First-principles data

r²SCAN run on molybdenum in No. 229, ordered substitutional alloy with Cu occupying 1/16 of the Mo sites, Mo15Cu cell in Pm-3m, no net charge (remark: good to about 1 Å³) finished: ΔV per Cu atom vs. the undoped host = -2.8 Å3